DFT results

m-hafnia, copper dopant on a hafnium site (CuHf), charge state -2, 1 unpaired electron, off-center Cu | HSE06 hybrid DFT | distance from Cu to O (the 7th nearest O among the neighbors of Cu and of its starting site) 2.90 Å | stretching force constant between Cu and O (the 7th nearest O among the neighbors of Cu and of its starting site) -0.9 eV/Å²
clean GaAs(001)-c(4×4)β, strained by +3.0% in its plane, neutral Sb atom on As's site, 1.35 nm² cell | r2SCAN+rVV10 | mean length of the Sb atom's bonds to the host (in the top atomic layer) 2.71 Å | mean length of the Sb atom's bonds to the host (in the second atomic layer (a fourfold site next to two anions)) 2.69 Å | mean length of the Sb atom's bonds to the host (in the second atomic layer (a threefold site next to one anion)) 2.68 Å | mean length of the Sb atom's bonds to the host (in the fourth atomic layer) 2.66 Å | mean length of the Sb atom's bonds to the host (in the sixth atomic layer) 2.61 Å | mean length of the Sb atom's bonds to the host (in the eighth atomic layer) 2.62 Å
wurtzite aluminum nitride, scandium dopant on an aluminum site next to a native nitrogen interstitial (Sc$_{Al}$–N$_{i}$), charge +2, spin 1/2, about Cs symmetry, nucleus: N with 1 N at 1.18 Å, 1 Al at 1.93 Å and 1 Sc at 2.34 Å, part of the defect and with the most spin, mean of 2 alike | r2SCAN on HSE06 geometries | quadrupole coupling eQVzz/h of ¹⁴N 4.63 MHz | net spin on the atom (in its Voronoi cell) 0.391 electrons
silicon carbide in F-43m, cubic, interstitial Li at the C core of the Lomer edge dislocation, Burgers vector 1/2⟨110⟩, line along ⟨110⟩, glide plane (001), core structure: 5/7 ring, one defect per 12.3 Å of line | r2SCAN meta-GGA (remark: this method missed its lab check in Si; the crystal between the cell's cores is strongly sheared) | binding energy to the dislocation (positive if they attract, charge +1) 1.50 eV
Hf on W's site beside O on Se's site in free-standing monolayer 2H-WSe$_{2}$ | dielectric-dependent range-separated hybrid r2SCAN (remark: such values missed their lab check) | transition level above valence band (0/-1) 0.98 eV | transition level below conduction band (0/-1) 1.59 eV | transition level relative to the vacuum level (0/-1) -4.78 eV | transition level above valence band (-1/-2) 1.96 eV | transition level below conduction band (-1/-2) 0.61 eV | transition level relative to the vacuum level (-1/-2) -3.80 eV
Hf(C$_{2}$O$_{4}$)$_{2}$(OH)$_{2}$(H$_{2}$O)²⁻ ion in water solution, pentagonal bipyramidal, singlet, ligand bound by 4 carboxyl O; ligand, in any protonation state: oxalate | ωB97M-V/SMD//B3LYP-D4 with no outer waters | intrinsic atomic orbital charge on Hf 1.68 e | mean intrinsic atomic orbital charge per oxalate ligand -1.42 e | mean intrinsic atomic orbital charge per hydroxide ligand -0.51 e | intrinsic atomic orbital charge on the water ligand 0.18 e | intrinsic atomic orbital charge on the most positive H 0.436 e
zinc blende indium phosphide in F-43m, cubic, carbon in an interstitial position (C$_{i}$), q = +2, n$_{def}$ = 1 × 10²⁰ cm⁻³, no scattering by free carriers | HSE06 (partly with r2SCAN force constants) + T-matrix and Boltzmann transport (remark: the same calculation in r2SCAN missed its lab check on dopants that give free carriers; the defect's scattering is probably a little low; from a small supercell, whose images affect the defect strongly) | lattice thermal conductivity at 300 K (with only the defect's force-constant change, as if it had no mass) 17.0 W/(m K)
BN in F-43m, Si on B's site next to a vacancy of B, charge -2, Cs symmetry | HSE06 at r2SCAN's lattice | bond length Si-N (the shortest at the defect) 1.602 Å
amorphous In-Ga oxide (In:Ga = 1:5), Ga atom (bonded to 5 O; 2.33 Å from the defect) at interstitial H (charge -1; as a hydroxyl; nearest metals Ga at 2.3 Å, Ga at 2.8 Å, Ga at 2.8 Å, Ga at 2.8 Å and Ga at 3.2 Å) | r2SCAN meta-GGA (remark: such values missed their lab check; a learned potential made the glass; the structure isn't a minimum in HSE06; metals trap two of the electrons, and in HSE06 such forms are almost never as stable as charge +1) | quadrupole coupling C_Q of ⁷¹Ga -16.3 MHz | field-gradient asymmetry η 0.79
vacant N site near the boundary between Si$_{3}$N$_{4}$ and GaN(1-100), in GaN, 4.4 Å from interface 2, bonded to 4 Ga atoms | r2SCAN meta-GGA (remark: one site in one model; one charge is only metastable; the same calculation in HSE06 missed its lab check) | transition level above valence band of GaN (0/-1) 2.51 eV
wurtzite-phase GaN (0001) layer between two grounded V-terminated VN (111) contacts, single-domain film of 8 cation layers, rocksalt VN strained to the film lattice | spin-polarized r2SCAN+rVV10 on geometries relaxed without spin (remark: the same calculation in r2SCAN+rVV10 missed its lab check; an interface reacted; carriers spilled into the film in r2SCAN+rVV10, so barriers and fields reflect a pinned band edge, not the interface; includes any change in the interface's bonding) | change in the electron barrier on polarization switching (pointing away from the electrode minus toward it) -2.19 eV
hydroxylated anatase TiO2(001), with 4.7 terminal OH per nm², surface O atom (bonded to Ti, and to Al of the adsorbate; 0.2 Å below the adsorbate-free surface's top heavy atom) beside the adsorbed product of the step O-H* + AlCl3 → O-AlCl2* + HCl, coverage 0.78 per nm² | r2SCAN+rVV10 (remark: the real surface's full reconstruction is left out; the product may have lower forms) | bond length O-Ti 1.74 Å | bond length O-Al (to the adsorbate) 1.73 Å
Cu(dmap)2 adsorbed on Al-terminated θ-CuAl2(001) precovered with 10.9 O per nm², 1.83 nm² cell, dmap: 1-dimethylamino-2-propoxide | RPBE//rev-vdW-DF2 (remark: the same calculation in rev-vdW-DF2 missed its lab check on clean surfaces; the surface itself rearranges; the layer rearranges into a higher form than its reference, and a lower one may exist; an adsorbed state may be short-lived; it may split as it lands; the layer has a lower arrangement that the search missed) | adsorption energy (negative if bound) -1.70 eV
amorphous indium gallium oxide with an atomic In:Ga ratio of 1:2, O atom (of a hydroxyl; neighbours Ga at 1.92 Å (which has 4 O), Ga at 2.13 Å (5 O), In at 2.42 Å (6 O); H at 0.991 Å; 0.99 Å from the defect) at interstitial H (charge -1; as a hydroxyl; nearest metals Ga at 2.4 Å, Ga at 2.5 Å, Ga at 2.6 Å, Ga at 2.6 Å and In at 2.8 Å) | r2SCAN meta-GGA (remark: not checked against measurements; a learned potential made the glass; metals trap two of the electrons, and in HSE06 such forms are almost never as stable as charge +1; includes a lasting rearrangement of the glass; without the cell's charged background, about 0.2 eV higher per unit of positive charge; with the core hole its sign may differ) | initial-state O 1s binding-energy shift (relative to its element's mean in the defect-free film) -0.10 eV | initial-state O 1s binding-energy shift (relative to the same atom without the defect) 0.10 eV
cobalt in Fm-3m, cubic, He trapped at a vacancy, FM host, equilibrated vacancies, He pressure 1 bar, solid solution only | PBEsol on rescaled RPBE geometries (remark: not checked against measurements) | log10 of the solubility in He atoms per host atom (100 °C) -60.8 | log10 of the solubility in He atoms per host atom (400 °C) -36.4 | log10 of the solubility in He atoms per host atom (800 °C) -25.0
gas-phase ligand exchange Cu(acac)2 + AlI3 → Cu(acac)I + Al(acac)I2, acac: acetylacetonate | ωB97X-D3(BJ) | reaction entropy at 298 K and 1 bar 9.8 J/(mol K) | zero-point contribution to the reaction enthalpy 2.1 kJ/mol
amorphous InGaZnO_x (In/Ga/Zn molar ratio 4/1/1), O atom (bonded to 3 In and 1 Zn; 2.95 Å from the defect) at an O vacancy holding one H (charge -1; as H on metal; the missing O was bonded to 1 In and 2 Ga; nearest metals Ga at 1.6 Å, In at 1.7 Å, Ga at 2.1 Å, In at 3.5 Å and In at 3.6 Å) | HSE06 on r2SCAN geometries (remark: such values missed their lab check; a learned potential made the glass; it may ionize in a larger cell; metals trap two of the electrons, and in HSE06 such forms are almost never as stable as charge +1) | quadrupole coupling C_Q of ¹⁷O 2.86 MHz
amorphous indium gallium oxide with an atomic In:Ga ratio of 1:1, O atom (bonded to 1 In and 2 Ga; 2.96 Å from the defect) at an O vacancy holding one H (charge +1; as H on metal; the missing O was bonded to 1 In and 2 Ga; nearest metals Ga at 1.9 Å, In at 2.2 Å, Ga at 2.4 Å, Ga at 2.9 Å and Ga at 3.5 Å) | r2SCAN meta-GGA (remark: such values missed their lab check; a learned potential made the glass) | quadrupole coupling C_Q of ¹⁷O 5.19 MHz | field-gradient asymmetry η 0.15
CH$_{4}$ adsorbate on OCH$_{3}$-modified α-cristobalite SiO$_{2}$(101) (OCH$_{3}$: 4.9 nm⁻²), molecular adsorption, coverage 0.61 nm⁻² | RPBE-D3//r2SCAN+rVV10 (remark: not checked against measurements) | adsorption energy (negative if bound) -0.16 eV
V_In–2H complex near the interface of a-HfO$_{2}$ on a-In$_{2}$O$_{3}$, 0.8 Å into the a-In$_{2}$O$_{3}$ from interface 1 | HISS (remark: one site in one model; includes a wider rearrangement of the stack; not checked against measurements) | passivation reaction energy (negative if exothermic) exchanging atoms with H2 molecules (Fermi level at mid-gap of amorphous In2O3) -4.64 eV
zinc blende gallium arsenide in F-43m, cubic, gallium-on-arsenic antisite next to a nitrogen dopant on an arsenic site (GaAs–NAs), spin-1/2 center with charge -1 and roughly C1 symmetry | HSE06 hybrid DFT | net spin on all the As atoms 0.37 electrons | net spin on all the Ga atoms 0.63 electrons | net spin on all the N atoms 0.00 electrons
ordered Hf$_{0.5}$Zr$_{0.5}$O$_{2}$ in Pc, monoclinic, carbon dopant on an oxygen site next to an yttrium dopant on a zirconium site (CO–YZr), polar ortho. phase, Hf and Zr (001) planes stacked alternately, O site of coordination number 3, net charge +1, C1 defect symmetry | RPBE at r2SCAN's lattice | mean distance from C to 2 O neighbours (for the defect's C) 1.502 Å
reaction Ir(EtCp)(cod)* → Ir(EtCp)* + cod* on Ir(111) precovered with 0.6 (EtCp) per nm², 1.61 nm² cell, cod: 1,5-cyclooctadiene | harmonic transition-state theory on RPBE//rev-vdW-DF2 (remark: a lower path, on which other bonds change too, may exist; DFT didn't follow the whole path; may be too fast, as any rise to the separated fragments isn't counted; the reactant is unbound in this method, so this means little) | log10 of the forward rate constant in s⁻¹ (200 °C) -4.5 | log10 of the forward rate constant in s⁻¹ (300 °C) -1.3 | log10 of the forward rate constant in s⁻¹ (400 °C) 0.9
e⁻ + ZrCl$_{3}$(hmds) → ZrCl$_{3}$⁻ + hmds (gas-phase DEA), hmds: bis(trimethylsilyl)amido | B2GP-PLYP-D3(BJ)//ωB97X-D3(BJ) (remark: not checked against measurements; a ground state's spin is unsure; spin-contaminated) | thermochemical threshold energy at 0 K 3.64 eV
diffusion of the interstitial O along the Σ5 (210)[001] symmetric tilt grain boundary in fluorite NiSi2 | r2SCAN meta-GGA (remark: not checked against measurements; some host atoms leave their sites in the lowest form) | migration barrier (along [001]) 1.81 eV | migration barrier (along [1-20]) 1.81 eV | migration barrier in the easiest direction minus the bulk's 0.85 eV | migration barrier in the easiest direction minus the bulk's, plus the segregation energy -1.21 eV
gas-phase dissociative electron attachment e⁻ + P(NH2)(NHtBu)2 → P(NH2)(NHtBu) + NHtBu⁻ | r2SCAN-D4//ωB97X-D3(BJ) (remark: not checked against measurements) | thermochemical threshold energy at 0 K 2.30 eV
unsupported 6-cation-layer HfO$_{2}$ (-111) slab cleaved from the monoclinic P21/c phase, with 2 H2O taken up on each face, doped with 1 Si for Hf per 44 Å² cell, dopants in the second cation layer | PBEsol on r2SCAN+rVV10 geometries (remark: not checked against measurements; sensitive to the arrangement of H) | change on doping in the vacuum-level step (face near the dopants minus far face) -0.66 eV
reactant complex of the gas-phase ligand exchange CoCp2 + Al(CH3)3 → Co(CH3)Cp + Al(CH3)2Cp, doublet state | ωB97X-D3(BJ) | entropy at 298 K and 1 bar relative to the separated reactants -163.3 J/(mol K) | total Hirshfeld charge on the first reactant's atoms 0.25 e | net spin population on the first reactant's atoms 0.98
hydroxylated wurtzite ZnO(10-10) with 3.0 terminal OH, 3.0 bridging OH and 3.0 H$_{2}$O per nm², surface O atom (bonded to Zn, and to W of the adsorbate; 0.2 Å above the adsorbate-free surface's top heavy atom) beside the adsorbed product of the step O-H* + WF6 → O-WF5* + HF, adsorbed at an areal density of 0.75/nm² | r2SCAN ΔSCF on r2SCAN+rVV10 geometries (remark: its lab check passed, but had no case like this; the product may have lower forms; less sure, as electrons probably drifted into a level that the hole pulls down) | core-level O 1s binding energy (from the vacuum level of the adsorbate-free surface, calibrated to one measured line) 536.60 eV | core-level O 1s binding-energy shift (relative to the substrate's own line) 1.65 eV | final-state (screening) part of the O 1s shift (relative to the substrate's own line) 0.50 eV
CH$_{2}$CHNCCH$_{2}$ adsorbed on the Co/Si-terminated CoSi$_{2}$(110) surface | detailed balance with unit sticking on optB88-vdW//rev-vdW-DF2 (remark: the same calculation in rev-vdW-DF2 missed its lab check on binding energies; the surface itself rearranges) | log10 of the desorption rate constant in s⁻¹ (200 °C) -10.3 | log10 of the desorption rate constant in s⁻¹ (300 °C) -4.9 | log10 of the desorption rate constant in s⁻¹ (400 °C) -1.1
amorphous indium gallium oxide with an atomic In:Ga ratio of 3:1, O atom (bonded to 2 In and 1 Ga; 3.00 Å from the defect) at an O vacancy (charge 0; the missing O was bonded to 2 In and 1 Ga; nearest metals In at 1.6 Å, Ga at 1.6 Å, In at 2.3 Å, In at 3.2 Å and Ga at 3.5 Å) | LAK on r2SCAN geometries (remark: such values missed their lab check; a learned potential made the glass) | quadrupole coupling C_Q of ¹⁷O 4.63 MHz
gas-phase oxidative addition Cu(hfac) + N2H4 → Cu(hfac)(NH2)2, hfac: hexafluoroacetylacetonate | ωB97X-D3(BJ) | Hirshfeld charge on the Cu in the product 0.64 e